Computed values

Compound, Space group, System, Functional, Remark, Substitution energy [eV]
CsKMgPb, Ama2, "barium substitutional on potassium (BaK), sublattice concentration 1/8", r²SCAN+SOC, doubtful: it includes the strain energy of another functional's geometry, -0.26
Cd5S3Te2, Cm, "Br substituting for Te, 1 in 6", LDA, doubtful: it includes the strain energy of another functional's geometry, -0.18
MgNiP2O7, C2, "S substituting for O (site 1 of 4), 1 in 21", HSE, doubtful: it includes the strain energy of another functional's geometry, 4.89
Ni8P, I4/mmm, "cobalt substitutional on nickel (CoNi) (next to 11 Ni and 1 P), sublattice concentration 1/24", PET-OMat-S (machine-learned potential), -, 0.12
CrCo7, Fm-3m, "Mn substituting for Cr, 1 in 4", SevenNet-l3i5 (machine-learned potential), -, -0.01
Cs4Re6Se13, C2/c, "tungsten substitutional on rhenium (WRe) (site 2 of 3), sublattice concentration 1/12", AM05, doubtful: it includes the strain energy of another functional's geometry, 0.07
copper germanium sulfide, Imm2, "silicon substitutional on germanium (SiGe), sublattice concentration 1/5", HSE, -, -0.83
Cu5GePt2, Pbam, "palladium substitutional on platinum (PdPt), sublattice concentration 1/8", r²SCAN, -, 0.13
Cd7MgTe8, I-42m, "vanadium substitutional on cadmium (site 3 of 3), sublattice concentration 1/14", r²SCAN+rVV10, doubtful: it includes the strain energy of another functional's geometry, 0.90
tetragonal WO3, P4/ncc, "Pd substituting for W, 1 in 8", r²SCAN+rVV10, doubtful: it includes the strain energy of another functional's geometry, 11.58
La3InO6, Cmc21, "S substituting for O (site 4 of 4), 1 in 24", GGA-PBEsol, -, 2.50
In2PbTe4Th, P2/m, "iodine substitutional on tellurium (ITe) (next to 3 In, 2 Pb and 1 Th), sublattice concentration 1/16", r²SCAN+rVV10, doubtful: it includes the strain energy of another functional's geometry, 0.06
AgAl3Ba2Zn4, P-4m2, "lead substitutional on silver (PbAg), sublattice concentration 1/4", r²SCAN+rVV10, -, -0.42
Ru2Ni5Ge2Si2, P3m1, "Mn substituting for Ni (next to 1 Ge, 3 Ni, 6 Ru and 4 Si), 1 in 15", MACE-MPA-0 (machine-learned potential), -, 0.08
Pd2Ta, Immm, "arsenic substitutional on palladium (AsPd), sublattice concentration 1/18", r²SCAN+D3(BJ)-ATM, -, 0.55
Al4LaSc5, P4/mmm, "strontium substitutional on lanthanum (SrLa), sublattice concentration 1/4", HSE, -, 1.01